Calculated properties

r²SCAN+rVV10 gives a Co monomer at a close-packed step on Rh(100) (remark: the program warned about an electronic state; the slab's magnetism may be an artefact) an E(step foot) − E(terrace) of -0.320 eV.
RPBE predicts that an isolated Pt adatom at the A step of stepped Ni(111) (square microfacet) has an E(step foot) − E(terrace) of -0.981 eV.
r²SCAN+rVV10 predicts that a single Au adatom at a B step (with a triangular microfacet) of Hf(0001) (remark: the slab's magnetism may be an artefact) has an E(step foot) − E(terrace) of -0.356 eV.
PBEsol gives an isolated W adatom at the A step of stepped Ag(111) (square microfacet) (remark: the adatom is metastable, as it's lower once it enters or rearranges the surface) an E(step foot) − E(terrace) of -1.054 eV.